DFT results

We ran DFT-r2SCAN on Sb substituting for Si (site 2 of 5) in SnSi5C6 (space group P3m1) (1 in 20) (remark: doubtful) and found that its total magnetic moment per cell is 0.250 μ_B and its highest spin moment of any atom is 0.010 μ_B.
When a neutral In-on-Ag antisite in AgInSe2 (space group P4/nmm) (32-atom cell, from the pure elements) is calculated with DFT-PBEsol (remark: doubtful), the energy of formation is -1.1 eV.